First-principles data

[r²SCAN+SOC] Sc2TiB6 (P-31m), Lu-on-Sc substitution, substitution level 1/12: substitutional energy = 0.62 eV
[TM] ordered NbAs0.5P0.5 (C2), Zr-on-Nb substitution (site 3 of 5), substitution level 1/16 (remark: doubtful: it includes the strain energy of another functional's geometry): substitutional energy = -0.23 eV
[DFT-r2SCAN] InAl5N3As3 (Cm), Se-on-As substitution (site 2 of 3), substitution level 1/9: substitutional energy = -0.37 eV
[DFT-PBEsol] HfNb2Mo (F-43m), Ta-on-Hf substitution, substitution level 1/8: substitutional energy = -0.37 eV
[DFT-PBEsol] AgNb3O8 (Cm), As-on-O substitution (site 7 of 8), substitution level 1/24: substitutional energy = 6.50 eV
[DFT-r2SCAN] X1-La2SiO5, Ca-on-La substitution (8-fold site), substitution level 1/8: substitutional energy = 4.24 eV
[DFT-HSE06] MgCdS2 (P-4m2), Zn substituting for Mg, 1 in 8: substitutional energy = 1.27 eV
[WC] Sc8BiSb5 (I-4), Pb-on-Sb substitution (site 1 of 2), substitution level 1/10 (remark: doubtful: it includes the strain energy of another functional's geometry): substitutional energy = 1.07 eV
[MACE-MPA-0+D3(BJ) (machine-learned potential)] beta-InSe, Te-on-In substitution, substitution level 1/16 (remark: doubtful): substitutional energy = 1.91 eV
[DFT-r2SCAN] IrCo7 (Fm-3m), Ni substituting for Co (next to 12 Co), 1 in 28: substitutional energy = 0.07 eV
[PET-MAD-S 1.6 (machine-learned potential)] V3B2 (P4/mbm), F-on-B substitution, substitution level 1/12: substitutional energy = 0.80 eV
[PET-OMAD-S (machine-learned potential)] MgSc2CSb (P2/m), Si substituting for C, 1 in 6: substitutional energy = 1.97 eV
[DFT-PBEsol] UWB4 (Cmmm), Sr-on-U substitution, substitution level 1/4: substitutional energy = 1.90 eV
[SCAN+rVV10] RuAl6 (Cmcm), Fe-on-Ru substitution, substitution level 1/4 (remark: doubtful: it includes the strain energy of another functional's geometry): substitutional energy = 1.52 eV
[MACE-MPA-0+D3(BJ) (machine-learned potential)] HfSnS3Se (P-1), N-on-S substitution (site 1 of 3), substitution level 1/12: substitutional energy = 2.54 eV
[SevenNet-l3i5 (machine-learned potential)] GeSi3C (R3m), Al-on-Si substitution (site 3 of 6), substitution level 1/18 (remark: doubtful: it relaxed to a cell whose proportions differ from the given one's by over 8%): substitutional energy = 0.14 eV
[MACE-MPA-0 (machine-learned potential)] FeAl2 (P4/mmm), Ru-on-Fe substitution, substitution level 1/8: substitutional energy = -0.60 eV
[DFT-r2SCAN] V2CrMn (P4/mmm), Zn-on-Mn substitution, substitution level 1/8: substitutional energy = 0.86 eV
[SCAN] ordered K0.5Na0.5TaO3 (Fm-3m), Ba-on-K substitution, substitution level 1/4 (remark: doubtful: it includes the strain energy of another functional's geometry): substitutional energy = -1.77 eV
[DFT-r2SCAN] SnGe6S3Te4 (Cm), N-on-S substitution (next to 3 Ge), substitution level 1/6 (remark: doubtful: it includes the strain energy of another functional's geometry): substitutional energy = 1.57 eV
[DFT-r2SCAN] HfCrCo (Amm2), Mn-on-Co substitution (next to 2 Co, 4 Cr and 6 Hf), substitution level 1/12: substitutional energy = 0.35 eV
[DFT-r2SCAN] Cr3Ge (Pm-3n), As substituting for Ge, 1 in 8: substitutional energy = 0.02 eV
[r²SCAN+rVV10] CaCo2BP (I4mm), Fe-on-Co substitution, substitution level 1/10: substitutional energy = 0.40 eV
[DFT-HSE06] Ti2Ga (I4/mmm), Zr-on-Ti substitution, substitution level 1/18: substitutional energy = 0.29 eV